Calculated properties

DFT (r2SCAN) run on o-hafnium dioxide (Pca21, #29), Pd substituting for Hf (Pd_Hf) finished: r_min(Pd–O), charge state q = +2 = 1.94 Å, Pd off-site displacement, q = +2 = 0.50 Å, r_min(Pd–O), charge state q = +1 = 1.98 Å, Pd off-site displacement, q = +1 = 0.34 Å, r_min(Pd–O), charge state q = -1 = 2.04 Å, Pd off-site displacement, q = -1 = 0.27 Å